## S-atom loss on electron ionization of gaseous MoSCl₂ (products: MoCl₂⁺ + S + 2 e⁻)
CCSD(T)//ωB97X-D3(BJ) results
remark: not checked against measurements; some of this molecule's thresholds have a large triples correction
thermochemical onset at 0 K: 13.30 eV

## tetragonal (P42/nmc) Hf0.5Zr0.5O2 with La on 6.25% of the cation sites and compensating vacancies on 1.56% of the O sites, stress-free, one quasi-random Hf15Zr15La2O63 cell
HSE results
remark: not checked against measurements; the tetragonal cell is distorted, and is tetragonal only on average
⟨ε_∞⟩: 4.53

## hydroxyl-covered (0001) face of alpha-Al₂O₃ bearing 15.3 bridged OH groups per square nanometre, surface Al atom (bonded to 5 O; 1.4 Å below the adsorbate-free surface's top heavy atom) beside intact adsorbed AlMe, θ = 0.73 nm⁻²
r²SCAN on r²SCAN+rVV10 geometries results
remark: at best metastable, as a reacted form is lower; a bond of the surface opens
net Bader charge of the aluminum atom in the ground state: 2.50 e
Bader charge on core-ionised Al, counting the hole's positive charge: 2.92 e

## dissociation of SiI₂N(C(CH₃)(NCH₃))(CH₃)* into SiIN(C(CH₃)(NCH₃))(CH₃)* and I* on Co/Si-terminated CoSi(100)
RPBE//rev-vdW-DF2 results
remark: the saddle has no imaginary mode on a rigid slab
activation energy from the adsorbed reactant: 0.17 eV